When C at an interstitial site in wurtzite aluminum nitride (space group P63mc) (in the q = -2 charge state) is calculated with GGA-PBEsol (remark: from a small supercell, whose images affect the defect strongly), the distance from C to N (the nearest N) is 1.52 Å, the stretching force constant between C and N (the nearest N) is 19.6 eV/Å², the distance from C to Al (the nearest Al) is 1.81 Å, the stretching force constant between C and Al (the nearest Al) is 20.6 eV/Å², the distance from C to Al (the 2nd to 3rd nearest Al) is 1.91 Å and the stretching force constant between C and Al (the 2nd to 3rd nearest Al) is 12.0 eV/Å².